First-principles data

BaCaZnBiAs [Cmc2_1, #36] was studied in MACE-MPA-0+D3(BJ) (machine-learned potential) (remark: doubtful: the cell and its end members may not have kept one structure), where its formation energy referenced to the Cmc21 phases of BaCaZnBi2 and BaCaZnAs2 equals 36.03 meV atom⁻¹.